Li₃Mn₅Ni₅Ge₅ (space group #119); phonons alone in PBEsol, with the spins held in order, at 300 K; phonon-limited electron mean free path at 300 K: 12.3 nm; phonon-limited electrical resistivity at 300 K: 13.66 uOhm cm
MnFeNi₆ (space group #123); phonons alone in PBEsol, with the spins held in order, at 300 K; phonon-limited electron mean free path at 300 K: 45.0 nm; phonon-limited electrical resistivity at 300 K: 3.04 uOhm cm